First-principles data

When Mo2S3Te [P3m1] (-3% biaxial strain in the (0001) plane) is calculated with r²SCAN+D3(BJ), the cell parameter a is 3.157 Å, the c-axis lattice parameter is 12.91 Å, the crystallographic density D_x is 6.194 g/cm^3, the nearest-neighbor distance averaged over all atoms is 2.440 Å, the min. Mo–1NN distance is 2.379 Å and the longest Mo bond length in the first coordination shell is 2.690 Å.